Relaxed structures from a DFT study of the reaction Si3H8* → SiH3SiH2* + SiH3* on Si-terminated Mo3Si(110) precovered with 14.8 F per nm²

They can include metastable forms and reference structures, such as a clean host or a free molecule. Learned potentials proposed many of the starting structures, and made any amorphous part.

A slab (F20Mo48Si24), relaxed in rev-vdW-DF2 with the first 32 atoms held:
92
Lattice="11.9807 0 0 -3.9936 11.2955 0 0 0 25" pbc="T T F"
Si 5.99 0 6
Si 9.984 1.412 6
Si 1.997 2.824 6
Si 5.99 4.236 6
Si -1.997 5.648 6
Si 1.997 7.06 6
Si 5.99 8.472 6
Si -1.997 9.884 6
Mo 0.499 0.706 6.865
Mo 3.494 0.706 6.865
Mo -0.499 3.53 6.865
Mo 8.486 3.53 6.865
Mo 4.493 6.354 6.865
Mo 7.488 6.354 6.865
Mo 0.499 9.178 6.865
Mo 3.494 9.178 6.865
Mo 7.987 0.706 7.729
Mo 5.99 2.118 7.729
Mo 3.994 3.53 7.729
Mo 1.997 4.942 7.729
Mo 0 6.354 7.729
Mo -1.997 7.766 7.729
Mo 7.987 9.178 7.729
Mo 5.99 10.589 7.729
Mo 1.498 2.118 8.594
Mo 10.483 2.118 8.594
Mo 6.489 4.942 8.594
Mo 9.485 4.942 8.594
Mo 2.496 7.766 8.594
Mo 5.491 7.766 8.594
Mo -1.498 10.589 8.594
Mo 1.498 10.589 8.594
Si 4.031 1.41 9.421
Si 7.983 2.825 9.429
Si -0.018 4.252 9.418
Si 4.013 5.648 9.436
Si 8 7.072 9.424
Si -0.04 8.482 9.414
Si 4.008 9.894 9.421
Si -3.979 11.292 9.434
Mo 2.553 3.584 10.261
Mo 9.5 0.667 10.402
Mo 6.56 0.773 10.405
Mo 5.475 3.486 10.369
Mo 1.47 6.287 10.355
Mo -1.474 6.448 10.401
Mo 6.509 9.241 10.372
Mo -2.58 9.129 10.451
Mo 9.963 3.488 11.022
Mo 1.983 9.146 11.011
Mo 2.019 0.788 11.073
Mo 0.05 2.139 11.075
Mo 5.998 6.414 11.105
Mo 3.918 7.719 11.133
Mo 8.012 4.948 11.164
Mo 0.038 10.614 11.168
Mo 4.324 2.062 11.995
Mo 7.603 2.199 12.037
Mo 0.471 4.831 11.965
Mo 3.567 4.898 12.017
Mo -0.279 7.854 11.966
Mo 4.438 10.472 12.02
Mo 7.49 10.774 12.019
Mo 8.205 7.624 12.052
Si -1.805 9.921 12.743
Si 2.035 2.847 12.83
F 10.891 2.888 12.819
Si 5.962 4.526 12.941
Si 5.664 8.442 12.97
Si 2.62 7.306 13.284
Si 9.194 5.215 13.382
Si 1.04 10.94 13.422
F 0.951 6.796 13.522
F 6.479 3.026 13.702
F -1.129 5.343 13.65
F 7.308 8.843 13.656
F 2.681 10.964 13.724
F -1.289 8.601 13.764
Si 9.337 0.251 14.048
F 10.976 0.515 14.032
F 4.727 1.21 14.006
F 8.844 6.76 13.983
F -2.644 10.61 13.967
F 8.707 1.79 14.073
F 3.167 5.927 14.062
F 1.643 2.528 14.373
F 6.09 5.3 14.358
F 5.233 7.916 14.435
F 2.585 8.344 14.498
F 8.828 4.357 14.674
F 0.54 10.158 14.725
F 5.099 11.063 15.542
